1. amorphous SiO2 with 1.4 free OH per nm², etch step (*O)3Si(OH) + HCl(g) → (*O)3SiCl + H2O(g) (HCl replacing OH), at the Si that starts bonded to O at 1.62, O at 1.64, O at 1.64 and O at 1.66 Å, whose 1.62 Å bond breaks, 1.45 nm² cell: HSE06-D3(BJ)//r2SCAN+rVV10 with a ωB97M-V cluster correction (remark: r2SCAN+rVV10 missed its lab check on barriers; one patch of a glass that a learned potential made; one site of one small amorphous model; other bonds change too; the surface is metastable, as it has a lower form) reaction barrier measured from the adsorbed initial state 1.26 eV, ETS (relative to separated reactants) 0.87 eV, transition-state energy relative to the adsorbed products 1.09 eV
2. bare Si(100), with buckled dimers (p(2×2)), reaction GaMe3 → GaMe2* + Me* (dissociative adsorption), simulation cell of area 1.18 nm²: r2SCAN+rVV10 (remark: this method missed its lab check on barriers; no saddle was found; the barrier from the intact adsorbed state is unknown) activation barrier (from the start of the path) 0.00 eV